formula  space group  functional  calculated bandgap energy [eV]  experiment
CaNiC2  P4/mmm  HSE06  0.0  -
Ca2PtTe2Cl4  P-3m1  vdW-DF3-opt2  0.8  -
CsRa2LuS4  Cmmm  HSE06  3.0  -
CsScO2  Pna21  HSE06  5.3  -
K2(ClF4)(HF2)  C2/m  HSE06  6.0  -
Zn5Zr2Se4Cl10  P2  HSE06+D3  2.9  -
Na3Ca2SbO6  C2/m  DD-r²SCANH with spin-orbit coupling  6.3  -
orthorhombic barium cerium oxide  Pnma  r²SCAN  2.5  optical gap 3.1 eV (powder, onset of absorption edge, air-annealed, optical transmission)
RaZnAsF  P4/nmm  r²SCAN+rVV10  0.4  -
CsAu  Pnma  HSE06  0.8  CsAu (CsCl type, Pm-3m): optical gap 2.6 eV (298 K)
trithallium phosphate  P6_3  DD-RSH-CAM with spin-orbit coupling  3.7  -
KAuS  Cmcm  r²SCAN  2.4  -